First-principles data

Formula; Space group; System; Theory; Remark; Result
fluorine-passivated α-Al₂O₃(0001) with 15.3 fluorine atoms per nm²; -; ligand transfer F* + BI3 → I* + BFI2, which hands I to a top Al atom (originally bonded to 3 O and 3 F), surface unit cell of 1.37 nm²; r2SCAN+rVV10; -; "q_Bader(Al, reacting atom) at the TS 2.59 e; q_Bader(F, reacting atom) at the TS -0.91 e; q_Bader(B, reacting atom) at the TS 0.99 e; q_Bader(I, reacting atom) at the TS -0.44 e"
cubic HfC; Fm-3m, no. 225; sodium diffusing by the vacancy mechanism, substitutional on the Hf site, paired with V_Hf; RPBE on r2SCAN geometries; not checked against measurements; solute–vacancy binding enthalpy at 0 K (positive when the pair is bound) 2.56 eV
interstitial F at the coincidence interface of tetragonal MoSi2(110) with two sheets of graphene; -; a single solute atom per 0.71 nm², 4:13 in-plane cell ratio, misoriented by 13.9°, graphene strained 2.1%/1.8%; rev-vdW-DF2; "the same calculation in r2SCAN missed its lab check; an idealized interface, with no sites tried inside the graphene"; free-surface minus interface segregation energy per solute atom (Rice-Wang, negative = embrittling), with the solute on the MoSi₂ fracture surface -0.67 eV
reaction of VCl₄ with N₂H₄ to form V(NH₂NH)Cl₃ and HCl in the gas phase; -; -; PW6B95-D3(BJ)//ωB97X-D3(BJ); the same calculation in ωB97M-V missed its lab check on activation energies; activation enthalpy ΔH‡ at 298 K for the doublet pathway from isolated reactants -19.9 kJ mol⁻¹
amorphous Ta30Si45C25; -; melt-quenched; PBEsol; "some light atoms bonded to each other; not fully relaxed; a learned potential made the glass"; mass-to-volume ratio m/V 8.49 g/cc
hydroxylated (101) surface of α-cristobalite SiO₂ with 4.9 single silanol groups nm⁻²; -; "etch step (*CH2)(*O)2SiF + HF(g) + NH3(g) → (*O)2SiF2 + *CH3 + NH3(g) (HF breaking the Si-C back bond, with NH3 as the proton's relay; CH2 in place of one of the site's O neighbours), surface unit cell of 1.63 nm²"; ωB97M-V//r2SCAN+rVV10 with a CCSD(T) cluster correction; r2SCAN+rVV10 missed its lab check on barriers; "energy barrier from the adsorbed state 2.33 eV; transition state energy with respect to the separated reactants 1.00 eV; reverse activation barrier relative to the adsorbed products 2.09 eV"
AlN; -; Ge_Al–Ca_Al pair, charge -1, spin 1/2, about C1 symmetry, nucleus: Al with 4 N at 1.88 to 1.90 Å, 5.15 Å from the atom with the most spin; HSE06; "this charge is never the stable one; the isotropic part lacks core polarization"; "smallest-magnitude principal value of the ²⁷Al hyperfine tensor 14.0 MHz; ²⁷Al principal hyperfine constant A_ii (middle in magnitude) 14.1 MHz; principal ²⁷Al hyperfine coupling of largest magnitude 15.6 MHz"
SiH2CH3 adsorbed on Co/Si-terminated CoSi(100) precovered with 3.2 Me-amd per nm²; -; 1.56 nm² cell, Me-amd: N,N'-dimethylacetamidinate; r2SCAN+rVV10//rev-vdW-DF2; "the same calculation in rev-vdW-DF2 missed its lab check on clean surfaces; the layer has a lower arrangement that the search missed; the slab's lower magnetic state isn't used; the clean surface's cell may differ in width"; change in E_ads with respect to the pristine surface (positive = less strongly bound) 1.05 eV